DFT results

compound, case, theory, remark, result
"the aqueous cleavage of the Si-Ge bond of SiH2-Ge on an edge of a ten-atom cage cut from silicon and capped with H, as on a (100) face, with Si elsewhere (a cluster model of SiGe) by OH⁻", "3 further explicit waters, etchant at 1 mol/L, direct path with no adduct", ωB97M-V/C-PCM//B3LYP-D4, this method missed its lab check; the change with temperature is unreliable; ωB97M-V's barriers for Ge and SiGe are far above those from measured etch rates, "log₁₀(k_TST/s⁻¹) per bond (80 °C, [etchant] = 1 M) 4.0"
the aqueous cleavage of the Si-N bond of SiCl(OH)2-NHSiH3 (a cluster model of nitride with leftover Cl) by H2PO4⁻, "3 further explicit waters, etchant at 1 mol/L, associative path", r2SCAN-D4/SMD//B3LYP-D4, this method missed its lab check; the change with temperature is unreliable; ωB97M-V's Si-N barriers are far below those from measured etch rates, "log₁₀(k_TST/s⁻¹) per bond (80 °C, [etchant] = 1 M) 8.6; log₁₀(k_TST/s⁻¹) per bond (160 °C, [etchant] = 1 M) 7.4"
"oxidative attack of aqueous H2O2, accompanied by the F⁻ ion, on the Ge–Si bond of the SiGe model cluster Ge(SiH3)2(OH)-SiH3", "extra explicit H2O: 3, etchant: 1 M and preassociated, oxidation: multistep", LC-ωPBE-D3(BJ)/SMD//B3LYP-D4, this method missed its lab check; the change with temperature is unreliable; ωB97M-V's barriers for Ge and SiGe are far above those from measured etch rates, lg(k/s⁻¹) per bond from Eyring theory at 80 °C and c(preassociated etchant) = 1 mol/L -3.4
HF2⁻-induced splitting of SiH2(OH)-SnH3 (SiGeSn model cluster) at its Si–Sn bond under aqueous conditions, "associative pathway, 3 additional explicit waters, etchant concentration 1 mol/L", r2SCAN-D4/SMD//B3LYP-D4, "this method missed its lab check; the change with temperature is unreliable; rough, as its top isn't a saddle", "log₁₀(k_TST/s⁻¹) per bond (80 °C, [etchant] = 1 M) 4.6"
"InF2(H2O)–NHIn(OH)2(H2O) + H3O⁺(aq) (In–N acid hydrolysis, InN cluster model)", "hydrolytic pathway, 1 M etchant, 3 added explicit waters", r2SCAN-D4/SMD//B3LYP-D4, "this method missed its lab check; the change with temperature is unreliable; the metal has fewer neighbors than in many solids, so may react far more easily than its film; the metal may hold too few waters; ωB97M-V's barriers on metals are below measured ones; forms with a further bridge, which can be much lower, were left out", "log₁₀(k_TST/s⁻¹) per bond (80 °C, [etchant] = 1 M) 2.2; log₁₀(k_TST/s⁻¹) per bond (160 °C, [etchant] = 1 M) 4.3"
HF attack on a SiH2(GeH3)-GeH3 cluster representing SiGe with Si–Ge bond rupture in aqueous medium, "etchant at 1 mol/L, no additional explicit waters, direct adduct-free path", LC-ωPBE-D3(BJ)/SMD//B3LYP-D4, this method missed its lab check; the change with temperature is unreliable; ωB97M-V's barriers for Ge and SiGe are far above those from measured etch rates, "log₁₀(k_TST/s⁻¹) per bond (80 °C, [etchant] = 1 M) -16.1"
the aqueous cleavage of the Si-C bond of Si(OSiH3)(OH)2-CH3 (a cluster model of a low-k organosilicate) by two HF, "3 further explicit waters, etchant at 1 mol/L, its parts already together, associative path", r2SCAN-D4/SMD//B3LYP-D4, this method missed its lab check; the change with temperature is unreliable, lg(k/s⁻¹) per bond from Eyring theory at 80 °C and c(preassociated etchant) = 1 mol/L -11.3
OH⁻-induced splitting of the Si–N bond of the water-solvated silicon nitride cluster SiF3-NHSi(NH2)3, "associative pathway, 3 additional explicit waters, etchant concentration 1 mol/L", PBE0-D3(BJ)/SMD//B3LYP-D4, this method missed its lab check; the change with temperature is unreliable; ωB97M-V's Si-N barriers are far below those from measured etch rates, "log₁₀(k_TST/s⁻¹) per bond (80 °C, [etchant] = 1 M) 4.8"